DD-PBE0 on HSE06 geometries run on quartz (SiO2) (P3221), Tc incorporated on the Si sublattice (Tc_Si), charge -1, spin 2, about C2 symmetry, nucleus: Si with 4 O at 1.58 to 1.63 Å, 3.19 Å from the atom with the most spin, mean of 2 alike finished: Voronoi spin population of the atom = 0.009 electrons
r²SCAN on HSE06 geometries run on 4H-SiC (P63mc), S on C's site next to interstitial N, 4H polytype, charge 0, spin 1/2, on the hexagonal site of C, about C1 symmetry, nucleus: C with 4 Si at 1.84 to 1.90 Å, 1.88 Å from the atom with the most spin (remark: this charge is never the stable one) finished: Voronoi spin population of the atom = 0.042 electrons
r²SCAN on HSE06 geometries run on β-Si3N4 (P63/m), Si–C complex (Si_N–C_N), charge -1, spin 1/2, on the N site with 3 Si at a mean 1.73 Å and the N site with 3 Si at a mean 1.73 Å, about C1 symmetry, nucleus: Si with 3 N at 1.73 to 1.74 Å and 1 Si at 2.19 Å, 3.55 Å from the atom with the most spin (remark: this charge is never the stable one) finished: Voronoi spin population of the atom = 0.021 electrons
r²SCAN on HSE06 geometries run on diamond cubic Si (Fd-3m), Au on Si's site next to interstitial Li, charge -1, spin 1/2, about C1 symmetry, nucleus: Au with 4 Si at 2.35 to 2.44 Å and 1 Li at 2.44 Å, part of the defect, 2.44 Å from the atom with the most spin finished: Voronoi spin population of the atom = 0.178 electrons
hybrid DFT (HSE06) run on tetragonal rutile SnO2, Rh incorporated on the Sn sublattice (Rh_Sn), charge +1, spin 1, about D2h symmetry, nucleus: Sn with 6 O at 2.05 to 2.10 Å, 3.2 Å from the atom with the most spin, mean of 2 alike finished: Voronoi spin population of the atom = -0.003 electrons, spin-up minus spin-down s occupation in the atom's PAW sphere = -0.002 electrons, p-projected spin magnetization within the atom's PAW sphere = -0.002 electrons, d-orbital spin population in the atom's PAW sphere = -0.001 electrons
r²SCAN on HSE06 geometries run on monoclinic HfO2, Ta–Sc complex (Ta_Hf–Sc_Hf), charge +1, spin 1/2, about C1 symmetry, nucleus: Sc with 7 O at 2.05 to 2.31 Å, part of the defect, 2.19 Å from the atom with the most spin finished: Voronoi spin population of the atom = -0.012 electrons
hybrid DFT (HSE06) run on wurtzite AlN (P63mc), Ta incorporated on the Al sublattice (Ta_Al), charge +1, spin 1/2, about Cs symmetry, nucleus: Al with 4 N at 1.86 to 1.90 Å, 3.2 Å from the atom with the most spin, mean of 2 alike finished: Voronoi spin population of the atom = 0.008 electrons, spin-up minus spin-down s occupation in the atom's PAW sphere = 0.002 electrons, p-projected spin magnetization within the atom's PAW sphere = 0.004 electrons, d-orbital spin population in the atom's PAW sphere = 0.001 electrons
hybrid DFT (HSE06) run on zircon-type HfSiO4, Si–B complex (Si_Hf–B_Si), charge 0, spin 1/2, about C1 symmetry, nucleus: Si with 4 O at 1.59 to 1.66 Å, 3.13 Å from the atom with the most spin (remark: a lower, rearranged state exists) finished: Voronoi spin population of the atom = 0.005 electrons, spin-up minus spin-down s occupation in the atom's PAW sphere = -0.001 electrons, p-projected spin magnetization within the atom's PAW sphere = -0.001 electrons, d-orbital spin population in the atom's PAW sphere = 0.005 electrons
r²SCAN on HSE06 geometries run on C (Fd-3m), Pd on C's site, charge -2, spin 1, about C3v symmetry, nucleus: Pd with 12 C at 1.88 to 2.56 Å, part of the defect and with the most spin finished: Voronoi spin population of the atom = 0.594 electrons
r²SCAN on HSE06 geometries run on A-La2O3, Y incorporated on the La sublattice (Y_La), charge -1, spin 1/2, about Cs symmetry, nucleus: La with 7 O at 2.31 to 2.76 Å, 3.95 Å from the atom with the most spin, mean of 2 alike (remark: the defect's images may have set the spin's place) finished: Voronoi spin population of the atom = 0.008 electrons
r²SCAN on HSE06 geometries run on zinc-blende GaP (F-43m), S on P's site next to a vacancy of Ga, charge 0, spin 1, about C3v symmetry, nucleus: Ga with 4 P at 2.36 to 2.37 Å, 4.63 Å from the atom with the most spin, mean of 3 alike finished: Voronoi spin population of the atom = -0.001 electrons
hybrid DFT (HSE06) run on HfZrO4 (hafnium zirconium oxide) (Pc), La–F complex (La_Zr–F_O), polar orthorhombic phase, Hf and Zr in alternate (001) planes, charge +1, spin 1/2, on the O site with 2 Hf and 1 Zr at a mean 2.11 Å, about C1 symmetry, nucleus: Hf with 7 O at 2.02 to 2.27 Å, 4.02 Å from the atom with the most spin (remark: a lower, rearranged state exists) finished: Voronoi spin population of the atom = 0.008 electrons, p-projected spin magnetization within the atom's PAW sphere = 0.003 electrons, d-orbital spin population in the atom's PAW sphere = 0.004 electrons
hybrid DFT (HSE06) run on zinc-blende SiGe (F-43m), B on Ge's site next to interstitial F, an ordered alloy, charge -1, spin 1/2, about Cs symmetry, nucleus: F with 1 Si at 1.65 Å, part of the defect, 2.24 Å from the atom with the most spin (remark: this charge is never the stable one; probably depends on the cell's size) finished: Voronoi spin population of the atom = 0.038 electrons, spin-up minus spin-down s occupation in the atom's PAW sphere = 0.004 electrons, p-projected spin magnetization within the atom's PAW sphere = 0.009 electrons
DD-PBE0 on HSE06 geometries run on diamond-cubic Ge (Fd-3m), substitutional Au dopant (Au_Ge), at the measured lattice, charge -2, spin 1/2, about Cs symmetry, nucleus: Ge with 3 Ge at 2.41 to 2.46 Å and 1 Au at 2.42 Å, 3.89 Å from the atom with the most spin, mean of 2 alike (remark: sensitive to the k-mesh) finished: Voronoi spin population of the atom = 0.046 electrons
DD-PBE0 on HSE06 geometries run on sinoite (Si2N2O), Ni incorporated on the Si sublattice (Ni_Si), charge +1, spin 5/2, about C1 symmetry, nucleus: Si with 1 O at 1.61 Å and 3 N at 1.71 to 1.74 Å, 3.09 Å from the atom with the most spin, mean of 2 alike finished: Voronoi spin population of the atom = 0.004 electrons
hybrid DFT (HSE06) run on cubic Y2O3, Zr–Si complex (Zr_Y–Si_Y), charge +1, spin 1/2, on the Y site with 6 O at a mean 2.28 Å and the Y site with 6 O at a mean 2.28 Å, about C1 symmetry, nucleus: Si with 4 O at 1.66 to 1.69 Å, part of the defect, 3.84 Å from the atom with the most spin (remark: this charge is never the stable one) finished: Voronoi spin population of the atom = 0.005 electrons, spin-up minus spin-down s occupation in the atom's PAW sphere = 0.002 electrons, p-projected spin magnetization within the atom's PAW sphere = 0.002 electrons
DD-PBE0 on HSE06 geometries run on zinc-blende InP (F-43m), C on P's site next to C on P's site, charge +1, spin 1/2, about Cs symmetry, nucleus: In with 3 P at 2.56 to 2.63 Å and 1 In at 3.08 Å, 4.02 Å from the atom with the most spin (remark: this charge is never the stable one) finished: Voronoi spin population of the atom = 0.064 electrons
r²SCAN on HSE06 geometries run on monoclinic ZrO2 (P21/c), Ta–N complex (Ta_Zr–N_O), charge -1, spin 1/2, on the O site with 4 Zr at a mean 2.21 Å, about C1 symmetry, nucleus: Ta with 6 O at 2.06 to 2.26 Å and 1 N at 2.11 Å, part of the defect and with the most spin finished: Voronoi spin population of the atom = 0.521 electrons
hybrid DFT (HSE06) run on theta-Al2O3, vacancy–F complex (V_O–F_O), charge 0, spin 1/2, on the O site with 3 Al at a mean 1.83 Å and the O site with 3 Al at a mean 1.79 Å, about C1 symmetry, nucleus: F with 3 Al at 1.92 to 2.14 Å, part of the defect, 2.14 Å from the atom with the most spin finished: Voronoi spin population of the atom = 0.035 electrons, spin-up minus spin-down s occupation in the atom's PAW sphere = 0.003 electrons, p-projected spin magnetization within the atom's PAW sphere = 0.008 electrons
r²SCAN on HSE06 geometries run on tetragonal TiSrO3, Ir incorporated on the Ti sublattice (Ir_Ti), charge 0, spin 1/2, about C1 symmetry, nucleus: Ti with 6 O at 1.88 to 2.03 Å, 3.91 Å from the atom with the most spin, mean of 2 alike (remark: some of the distortion may be the host's own) finished: Voronoi spin population of the atom = 0.002 electrons
r²SCAN on HSE06 geometries run on wurtzite GaN, Mn–Cd complex (Mn_Ga–Cd_Ga), charge 0, spin 3/2, about Cs symmetry, nucleus: Mn with 4 N at 1.79 to 1.94 Å, part of the defect and with the most spin finished: Voronoi spin population of the atom = 2.893 electrons
r²SCAN on HSE06 geometries run on zinc-blende GaAs (F-43m), interstitial Ta, charge +1, spin 1, about C3v symmetry, nucleus: Ga with 4 As at 2.44 to 2.48 Å, 4.75 Å from the atom with the most spin, mean of 3 alike finished: Voronoi spin population of the atom = 0.006 electrons